According to DFT (r2SCAN), Cu<sub>2</sub>InAlTe<sub>4</sub> [I-42m] has a B<sub>0</sub> of 53 GPa.
According to SevenNet-0 (machine-learned potential), Pd4Pt2AlIn [I4/mmm] has a speed of sound (shear waves, polycrystal) of 1.919 km/s and a Debye temperature from elastic constants of 256.9 K.